DFT-r2SCAN gives the (31-43) twin boundary in hcp Ti (remark: may depend on the cell's size) a min. Ti-Ti interatomic distance, d_min of 2.62 angstrom.